Cr$_{15}$Ta$_{16}$WO$_{88}$ in #160; HSE06; computed bandgap: 3.2 eV
LiZnBO$_3$ in #9; DD-RSH-CAM with spin-orbit coupling; computed bandgap: 7.9 eV
MgHgO$_2$ in #166; HSE06; computed bandgap: 3.3 eV
Li$_4$Sn$_3$O$_8$ in #166; DD-RSH-CAM with spin-orbit coupling; computed bandgap: 6.2 eV
Chevrel phase LiMo$_6$Se$_8$ in #148; HSE06; computed bandgap: 0.0 eV; vs experiment: band gap = 0 eV (a metal, no gap)
Cs$_2$HgF in #12; HSE06; computed bandgap: 0.0 eV
CsZn4As3 in P4/mmm; r2SCAN; computed bandgap: 0.2 eV
CuMg$_{15}$S$_{16}$ in #139; r2SCANh; computed bandgap: 1.5 eV
TcGaSi in #139; HSE06; computed bandgap: 0.0 eV
K2Li2SnTe4 in Ibam; HSE06; computed bandgap: 1.7 eV
Bi$_3$AuO$_6$ in #10; HSE06 with spin-orbit coupling; computed bandgap: 2.4 eV
Hg$_2$Ru$_2$O$_7$ pyrochlore; HSE06; computed bandgap: 1.1 eV